Simulation summary

- PbSO (P21212, orthorhombic): PBEsol (remark: doubtful: the cell and its end members may not have kept one structure) enthalpy of mixing ΔH_mix from the Pbcn end members PbO2 and PbS2 57.21 meV per atom